Calculated properties

Compound  Symmetry  System  Method  Remark  Result
AgPdSn2  P4/mmm, #123  with the lattice vectors of AgInSn2  LDA  -  density of states within about 0.2 eV of the Fermi level 0.449 states/eV per atom; mean Fermi velocity 7.306 10⁵ m/s
Zn3NCl2I  Pm  -  DD-RSH-CAM  -  calculated smallest direct gap 3.484 eV
ZnSiPSb  Cc, #9  (001) biaxial strain, ε = -0.75%  CHGNet 0.3.0 (machine-learned potential)  -  volume 23.5 Å³/atom
BaAl2AuZn  I4mm  -  GGA-PBEsol  without LO-TO splitting  highest zone-center phonon 242 cm-1